{"formula": "ZnInScN", "sg": "Cmcm", "xc": "r2SCAN", "mean bond length at the In site for 2-fold coordination [Å]": 2.812}